Task: estimate the AM05 result for a substitutional Zn impurity at the Mg site (next to 1 Al, 4 Cu and 8 Mg) in tetragonal Mg2CuAl (space group P4mm, #99) (site fraction 1/16) (remark: doubtful: it includes the strain energy of another functional's geometry).
Answer: substitution energy 0.1 eV

Task: estimate the MEAM (force field) result for tetragonal PtNi5 (space group P4/mmm, #123).
Answer: volume 12 Å³/atom

Q: What does PET-OMat-S (machine-learned potential) give for a neutral Cu interstitial in HfTiSe3Te (space group P21/m) (24-atom cell, from the pure elements) (remark: doubtful: it includes the strain energy of another functional's geometry)?
A: The formation energy is 0.2 eV.

Task: estimate the DFT-r2SCAN result for the (100) surface of LaTiO3 (space group C2/m) (13.1 Å film).
Answer: work function 1.6 eV

Task: estimate the DFT-r2SCAN result for tetragonal Hf2CrIr (space group P4/mmm, #123).
Answer: transverse speed of sound in a polycrystal 2.232 km/s and elastic Debye temperature 289.1 K

Q: What does DFT-PBEsol give for the (11-20) surface of LaZnPS (space group R-3m) (4.3 Å film)?
A: The theoretical smallest direct gap is 1.887 eV.

Q: What does PBEsol+DMFT give for orthorhombic TiV5Sn2O2 (space group Amm2, #38)?
A: The largest lasting moment of a d shell in the paramagnet is 0.384 μB, the largest instantaneous moment of a d shell is 1.919 μB and the mass enhancement of the quasiparticles is 1.413.

Task: estimate the vdW-DF3-opt2 result for the (11-20) hexagonal SrMgGa4 surface (space group P-6m2, #187) (d_slab = 6.6 Å) (remark: doubtful: it includes the strain energy of another functional's geometry).
Answer: surface energy 0.8 J/m2